Simulation summary

Formula	Theory	Remark	Substitution energy referenced to solid α-Sn and solid Si [eV]
Sn in place of one Si atom 4.2 Å below the Si-terminated TaSi2(10-12) surface	RPBE on rescaled rev-vdW-DF2 geometries	the same calculation in rev-vdW-DF2 missed its lab check on pure metals	1.81